We ran rev-vdW-DF2 on ordered Mo0.5W0.5Se2 (P-6m2) (at p = 1.5 GPa) and found that its atomic volume is 20 Å³ per atom.
When MgTiGeO5 (Amm2) (+2.4% biaxial strain in the (010) plane) is calculated with PBEsol, the lattice parameter along the a axis is 10.12 angstrom, the lattice parameter b is 3.595 angstrom, the c-axis lattice parameter is 9.964 angstrom, the ρ_calc is 4.119 g/cc, the average nearest-neighbor distance is 1.890 angstrom and the min. Mg–1NN distance is 1.988 angstrom.